Computed values

Crystal; Case; Theory; Remark; s-orbital spin population in the atom's PAW sphere [electrons]; p spin population ρp inside the atom's PAW sphere [electrons]; Atomic d spin population ρd within the PAW radius [electrons]
InGaZnO4 (amorphous); "In atom (neighbours O at 2.07, 2.08, 2.16, 2.21 and 2.29 Å; nearest metal Zn at 3.01 Å; 4.02 Å from the defect) at an O vacancy (charge +1; the missing O was bonded to 2 In and 2 Zn; nearest metals Zn at 1.9 Å, In at 2.1 Å, In at 2.4 Å, Ga at 3.0 Å and Zn at 3.4 Å)"; DFT-r2SCAN; "a learned potential made the glass; it may ionize in a larger cell; this form is never the stable one in HSE06"; 0.005; 0.000; 0.000
amorphous In-Ga-Zn-O (In:Ga:Zn = 1:3:6); "In atom (neighbours O at 2.09, 2.09, 2.20, 2.21, 2.24 and 2.33 Å; nearest metal Ga at 3.07 Å; 4.95 Å from the defect) at an O vacancy (charge +1; the missing O was bonded to 1 Ga and 2 Zn; nearest metals Zn at 1.6 Å, Ga at 1.8 Å, Zn at 2.4 Å, Zn at 2.6 Å and Ga at 2.8 Å)"; DFT-r2SCAN; "a learned potential made the glass; this form is never the stable one in HSE06"; 0.001; 0.001; 0.001
amorphous GaZnO_x (Ga/Zn = 5/1); "Ga atom (neighbours O at 1.88, 1.92, 2.00, 2.01 and 2.02 Å; nearest metal Ga at 2.85 Å; 4.24 Å from the defect) at an O vacancy (charge +1; the missing O was bonded to 3 Ga; nearest metals Ga at 1.6 Å, Ga at 2.7 Å, Ga at 2.8 Å, Ga at 3.1 Å and Ga at 3.4 Å)"; DFT-r2SCAN; "a learned potential made the glass; this form is never the stable one in HSE06"; 0.004; 0.003; 0.001
amorphous GaZnO_x (Ga/Zn = 1/2); "Zn atom (neighbours O at 1.93, 1.96, 2.03 and 2.17 Å; nearest metal Zn at 3.02 Å; 4.6 Å from the defect) at an O vacancy (charge +1; the missing O was bonded to 4 Zn; nearest metals Zn at 1.8 Å, Zn at 2.0 Å, Zn at 2.1 Å, Ga at 2.9 Å and Zn at 3.0 Å)"; DFT-r2SCAN; "a learned potential made the glass; this form is never the stable one in HSE06"; 0.003; 0.002; 0.002
amorphous In-Ga-Zn oxide (In:Ga:Zn = 5:1:6); "Zn atom (neighbours O at 1.98, 2.00, 2.02 and 2.07 Å; nearest metal Zn at 2.71 Å; 1.96 Å from the defect) at an O vacancy (charge +1; the missing O was bonded to 1 In, 1 Ga and 2 Zn; nearest metals Ga at 1.9 Å, In at 2.0 Å, Zn at 2.0 Å, Zn at 2.8 Å and Zn at 2.9 Å)"; LAK on r2SCAN geometries; "a learned potential made the glass; it may ionize in a larger cell; this form is never the stable one in HSE06"; 0.006; 0.008; 0.011